Calculated properties

crystal & case & method & remark & result \\
\hline
polar orthorhombic (Pca21) HfO2 with Si on 6.25% of the cation sites & clamped to the polar phase's (111) plane at -1% biaxial strain, in its own lowest orientation, one quasi-random Hf30Si2O64 cell & DFT-LDA & not checked against measurements & smallest of the three pseudocubic lattice parameters 4.927 Å; intermediate pseudocubic lattice parameter 4.959 Å; longest cell edge in the pseudocubic setting 5.205 Å \\
an O vacancy near the interface of orthorhombic Hf0.5Zr0.5O2(100) on amorphous Al2O3 & 0.0 Å into the amorphous Al2O3 from interface 1, at a site bonded to 2 Al + 1 Hf + 1 Zr & TASK & one site in one model; the same calculation in HSE06 missed its lab check & effective U for charge state 0 0.81 eV; effective U for charge state -1 0.29 eV \\